DFT results

| Formula | Space group | System | Method | Remark | Result |
|---|---|---|---|---|---|
| TlMnF3 | Pm-3m | - | mBJ | - | net magnetization 0.00 μB per atom |
| tetragonal Ti2Ni2Au | P4/mbm, tetragonal | - | EAM (force field) | - | G_H 30.13 GPa; aggregate Young's modulus Y (VRH) 83.45 GPa; elastic stiffness coefficient c11 151.3 GPa; elastic stiffness coefficient c12 98.46 GPa; elastic stiffness coefficient c13 115.8 GPa; elastic stiffness coefficient c33 124.5 GPa |
| cubic La2Zr2Se7 | Fd-3m, cubic | - | DFT-HSE06 | - | crystallographic density D_x 5.399 g/cm^3; average nearest-neighbour interatomic distance 2.741 Å; length of lattice vector a 13.56 Å; Se-site bond distance averaged over the first neighbor shell 2.734 Å |
| orthorhombic BaZnMnO4 | Fmm2, orthorhombic | - | PET-OMat-S (machine-learned potential) | - | volume per atom 14.4 Å³/atom |
| triclinic C6H8Al2O4 | P-1, triclinic | at 3 GPa | HSE06+D3(BJ) | - | calculated lowest direct bandgap 4.256 eV |
| rhombohedral KNaLiAu3P2 | R3m, rhombohedral | - | SOGGA11-X | doubtful | R(589 nm) 31.68 %; optical extinction coefficient at a wavelength of 589 nm 0.002 |
| orthorhombic Ba4Sr6PdAu | Pmmm, orthorhombic | - | MACE-MPA-0 (machine-learned potential) | - | ΔH_f -0.25 eV atom⁻¹ |
| monoclinic ordered Zr0.25Ti0.75O2 | Pm, monoclinic | - | SG4 | - | calculated lowest direct bandgap 2.660 eV |